Calculated properties

LaPdSn (P6̄2m, No. 189) / CHGNet 0.3.0 (machine-learned potential) / volume 24.7 Å³/atom